As replacing Si neighboring S replacing O in α-quartz SiO2 (lowest-energy configuration for each charge state) was studied in DFT-HSE06 (remark: the supercell may bias an open shell's anisotropy; not checked against measurements), where its (0/-1) charge transition level above the VBM at -1.5% hydrostatic volume change equals 4.280 eV, its (0/-1) charge transition level above the VBM at +1.5% hydrostatic volume change equals 4.278 eV, its ε(0/-1) − E_VBM at -2% biaxial (001) strain equals 4.364 eV, its ε(0/-1) − E_VBM at +2% biaxial (001) strain equals 4.219 eV, its (0/-1) charge transition level above the VBM at -1% strain under uniaxial stress along [100], most favorable defect orientation equals 4.260 eV and its (0/-1) charge transition level above the VBM at +1% strain under uniaxial stress along [100], most favorable defect orientation equals 4.222 eV.
Within DFT-HSE06, Bi replacing Sn in rutile SnO2 (lowest-energy configuration for each charge state) (remark: the supercell may bias an open shell's anisotropy; not checked against measurements) is found to have a (+1/0) charge transition level above the VBM at -1.5% hydrostatic volume change of 2.547 eV, a (+1/0) charge transition level above the VBM at +1.5% hydrostatic volume change of 2.310 eV, an ε(+1/0) − E_VBM at -2% biaxial (001) strain of 2.619 eV, an ε(+1/0) − E_VBM at +2% biaxial (001) strain of 2.277 eV, a (+1/0) charge transition level above the VBM at -1% strain under uniaxial stress along [100] of 2.445 eV and a (+1/0) charge transition level above the VBM at +1% strain under uniaxial stress along [100] of 2.409 eV.
Sc replacing Mg neighboring an interstitial H atom in MgO (lowest-energy configuration for each charge state) was studied in DFT-HSE06 (remark: the pair may not be bound; not checked against measurements), where its (+2/0) charge transition level above the VBM at -1.5% hydrostatic volume change equals 4.018 eV, its (+2/0) charge transition level above the VBM at +1.5% hydrostatic volume change equals 4.010 eV, its (+2/0) transition level above the valence band maximum under -2% biaxial (001) in-plane strain, for the lowest-energy orientation equals 3.958 eV, its (+2/0) transition level above the valence band maximum under +2% biaxial (001) in-plane strain, for the lowest-energy orientation equals 3.973 eV, its (+2/0) charge transition level above the VBM at -1% strain under uniaxial stress along [110], most favorable defect orientation equals 3.991 eV and its (+2/0) charge transition level above the VBM at +1% strain under uniaxial stress along [110], most favorable defect orientation equals 3.977 eV.
La replacing Zr neighboring Y replacing Zr in tetragonal ZrSiO4 [I4_1/amd] (lowest-energy configuration for each charge state) was studied in DFT-HSE06 (remark: the supercell may bias an open shell's anisotropy; not checked against measurements), where its (+1/0) charge transition level above the VBM at -1.5% hydrostatic volume change equals 0.238 eV, its (+1/0) charge transition level above the VBM at +1.5% hydrostatic volume change equals 0.233 eV, its ε(+1/0) − E_VBM at -2% biaxial (001) strain equals 0.183 eV, its (+1/0) charge transition level above the VBM at -1% strain under uniaxial stress along [100], most favorable defect orientation equals 0.255 eV and its (+1/0) charge transition level above the VBM at +1% strain under uniaxial stress along [100], most favorable defect orientation equals 0.266 eV.